Calculated properties

compound  space group  theory  result
OsS2Br6  C2/c  r²SCAN+rVV10  atomic volume 29 Å³ per atom
trigonal In2VTe4  P-3m1, trigonal  r²SCAN+rVV10  atomic volume 33 Å³ per atom
Ba2Sr2NiO5  R-3m  r²SCAN+U  calculated E_gap 2.7 eV
tetragonal SrRu2Ge2  I4/mmm, tetragonal  DFT-PBE  ΔHf -0.5 eV atom⁻¹